First-principles data

[r2SCAN+D3(BJ)] ZrRh2Cu [No. 225]: atomic volume = 14.8 Å³/atom
[PET-OMat-S (machine-learned potential)] LaCo4Al3 [No. 166]: atomic volume = 14.6 Å³/atom
[HSE06] CaFe2SiP [I4mm]: atomic volume = 14.5 Å³/atom
[PBEsol] La2YRh3C6 [C2] (remark: doubtful: it relaxed to a cell whose proportions differ from the given one's by over 8%): atomic volume = 14.1 Å³/atom
[HSE06] Zn2HgAsI3 [Pm]: atomic volume = 35.5 Å³/atom
[PET-MAD-S 1.6 (machine-learned potential)] PbHg3Te4 [No. 215]: atomic volume = 38.5 Å³/atom
[HSE03] Ti6InBi [No. 187]: atomic volume = 18.1 Å³/atom
[LDA] MgZnSe2 [P-4m2]: atomic volume = 23.4 Å³/atom
[HSE06] ordered Mg0.5Hg0.5O [No. 15]: atomic volume = 13.1 Å³/atom
[PET-OMAD-S (machine-learned potential)] V3Cr2W7 [No. 71], biaxial ε∥ = +2.4%, (100) plane: atomic volume = 14.6 Å³/atom
[SevenNet-l3i5 (machine-learned potential)] VMoO2 [No. 166]: atomic volume = 10.6 Å³/atom
[PBEsol] CdAs2 [No. 98]: atomic volume = 24.7 Å³/atom